crystal & symmetry & case & theory & result & experimental value \\
\hline
Ti9Si12Se2S & I-4m2 & - & r²SCAN & mean atomic volume 15 Å³/atom & - \\
Cs3SbO4 & Pnma & - & r²SCAN & mean atomic volume 26 Å³/atom & - \\
InGaO3 & Pna21 & - & HSE06 & computed bandgap energy 3.3 eV & InGaO3 (β-Ga2O3 type, C2/m): band gap 3.3 eV (approximate) \\
Sr2ZrSnSi2O10 & P21/c & - & HSE06 & theoretical density 4.71 g/cc; energy relative to competing phases 15 meV per atom & - \\
silver niobium oxide & R3c & (11-20) surface plane & PBEsol & surface energy γ 0.8 J/m2 & - \\
Ti2Au2C & R-3m & - & r²SCAN & mean atomic volume 15 Å³/atom & - \\
Ir6ZnAl5 & P-3m1 & - & r²SCAN & bulk modulus 250 GPa & - \\
Ru5Al6 & Immm & - & r²SCAN & bulk modulus 183 GPa & - \\